| Formula | Space group | Case | Functional | Remark | Result |
|---|---|---|---|---|---|
| monoclinic zirconia | - | Ba_Zr | HSE06 | the host may rearrange around Ba_Zr(+1); a lower state of Ba_Zr(+1) may be missing | net spin moment (charge +1) 1 μB |
| WMoSe2S2 | P-6m2 | S vacancy, in the growth that favours it most | r2SCAN+rVV10 with HSE06 band edges | further charges may be stable | formation energy with Fermi level at valence band top (charge 0) 2.27 eV; formation energy with Fermi level at valence band top (charge -1) 3.28 eV; formation energy with Fermi level at valence band top (charge -2) 5.12 eV |
| triclinic Y4Zr3O12 | P-1, #2 | Zr_i | HSE06 | - | transition level above valence band (+4/+3) 3.69 eV; transition level below conduction band (+4/+3) 2.13 eV; transition level above valence band (+3/+2) 3.78 eV; transition level below conduction band (+3/+2) 2.05 eV; transition level above valence band (+2/+1) 4.48 eV; transition level below conduction band (+2/+1) 1.35 eV |
| rhombohedral lithium tantalate | - | Co interstitial migration, 1+ charge state, unpaired electrons: 2 | r²SCAN | - | migration barrier (within the (0 0 1) plane) 1.15 eV; upper bound on the migration barrier (in all three dimensions) 1.53 eV |
| tetragonal scandium tellurate (Sc2TeO6) | P4_2/mnm, #136 | Zr_Sc, in the growth limit that most favours this defect | r2SCAN with HSE06 band edges | further charges may be stable | formation energy with Fermi level at valence band top (charge +1) -1.88 eV |
| Ti4TaC5 | I4/m | (001) surface, ending in Ti4TaC5 over Ti4TaC5 | r²SCAN | - | tensile surface stress averaged over directions 3.6 N/m |
| tetragonal indium monoxide (InO) | I4/mmm, #139 | F_O, in the growth limit that most favours this defect | r2SCAN with HSE06 band edges | - | formation energy with Fermi level at valence band top (charge +1) -1.35 eV; formation energy with Fermi level at valence band top (charge 0) 0.26 eV |
| tetragonal KNaNdTaO5 | P4/nmm, #129 | N_O, direct coordinates 0.25 0.25 0.97, Wyckoff symbol 2c | r2SCAN with HSE06 band edges | 4f levels left out | transition level above valence band (0/-1) 1.91 eV; transition level below conduction band (0/-1) 3.07 eV |
| Ga8As7P | F-43m | O on As's site, site 4a at 0 0 0 | r2SCAN with HSE06 band edges | further charges may be stable | transition level above valence band (+1/0) 0.82 eV; transition level below conduction band (+1/0) 0.67 eV |
| cubic Bi13O20(110) slab | I23, #197 | top layer a half layer of Bi, then 3 O | r²SCAN | - | outer atoms move out from slab middle (Bi) -0.26 Å |
| orthorhombic lanthanum scandate | - | v_O^×, O-rich chemical potential, lattice site 4c, frac. coords. [0.47, 0.25, 0.6] | r²SCAN | - | unrelaxed formation energy 6.96 eV; change of net moment 0.0 μB |
| CuC2N3 | Cmcm | Li on Cu's site, in equilibrium with the phases into which the crystal would decompose | r2SCAN+rVV10 with HSE06 band edges | Its formation energy is below zero at every Fermi level, so either the crystal takes up this defect in bulk, or a competing phase that would limit it isn't listed | formation energy with Fermi level at valence band top (charge +1) -0.59 eV; formation energy with Fermi level at valence band top (charge 0) -0.23 eV |
| hexagonal AgCuGa2O4(10-10) slab | P-6m2, #187 | top layer AgO2, then 2 Ga, from the bulk band edges | HSE06 | - | electron affinity 3.99 eV |
| orthorhombic potassium metavanadate (KVO3) | Pbcm, #57 | (010) facet, top layer O, then K, from the bulk band edges | r²SCAN | - | ionization energy 7.05 eV |
| antiperovskite K3OI | - | v_I | r2SCAN+rVV10 with HSE06 band edges | - | transition level above valence band (+1/0) 1.05 eV; transition level below conduction band (+1/0) 1.32 eV; transition level above valence band (0/-1) 2.12 eV; transition level below conduction band (0/-1) 0.26 eV |
| orthorhombic hafnium oxide (HfO2) | Pca2_1, #29 | Ti_Hf | HSE06 | - | net spin moment (charge +1) 1 μB; net spin moment (charge 0) 0 μB; net spin moment (charge -1) 1 μB; net spin moment (charge -2) 2 μB |
| wurtzite aluminum nitride | - | Cl interstitial migration, 1- charge state | r²SCAN | r2SCAN's barrier changed by +0.32 eV from the smaller supercell to the larger, so it may not be converged in the cell's size; this method missed its lab check | migration barrier (within the (0 0 1) plane) 1.12 eV |
| cubic CdSc2Se4 | Fd-3m, #227 | Co_Sc | r2SCAN+rVV10 with HSE06 band edges | - | transition level above valence band (0/-1) 0.78 eV; transition level below conduction band (0/-1) 0.57 eV |
| CuHg2GaS4 | I-4 | Ga vacancy | r2SCAN with HSE06 band edges | further charges may be stable | unpaired electrons (charge +3) 0.00; unpaired electrons (charge +2) 1; unpaired electrons (charge +1) 0.00; unpaired electrons (charge 0) 1; unpaired electrons (charge -1) 0.00; unpaired electrons (charge -3) 0.00 |
| triclinic K3Ge(OH)S3·H2O | P-1, #2 | Co_Ge | r2SCAN with HSE06 band edges | - | unpaired electrons (charge +1) 0.00; unpaired electrons (charge 0) 5; unpaired electrons (charge -1) 4; unpaired electrons (charge -2) 3 |
| tetradymite-type Sb2Te2Se(01-18) slab | - | top layer Te, then Sb | r2SCAN+rVV10 | - | outer atoms move out from slab middle (Te) -0.08 Å |
| cubic NbFe4Ru(100) slab | F-43m, #216 | top layer 2 Fe, then Nb | r²SCAN | - | work function 4.27 eV |
| HfS2 | P63/mmc | F on S's site | r2SCAN+rVV10 with HSE06 band edges | - | transition level above valence band (+1/0) 1.85 eV; transition level below conduction band (+1/0) 0.03 eV |
| diamond-cubic Ge | Fd-3m | (111) surface, ending in Ge over Ge | r²SCAN | - | tensile surface stress averaged over directions -0.5 N/m |